First-principles data

## interstitial H near the orthorhombic Hf<sub>0.5</sub>Zr<sub>0.5</sub>O<sub>2</sub>(100)/amorphous Al<sub>2</sub>O<sub>3</sub> interface, 6.5 Å on the Hf<sub>0.5</sub>Zr<sub>0.5</sub>O<sub>2</sub> (orthorhombic) side of interface 1, bonded to 1 oxygen at charge +1 but to 1 hafnium and 1 zirconium at charge -1
HISS results
remark: one site in one model; a metastable level in HSE06; the H stays a proton, with its electrons on the stack's own atoms; its depth differs with its charge; the same calculation in HSE06 missed its lab check
transition level above valence band of orthorhombic Hf0.5Zr0.5O2 (+1/0): 6.11 eV
transition level above valence band of orthorhombic Hf0.5Zr0.5O2 (0/-1): 3.24 eV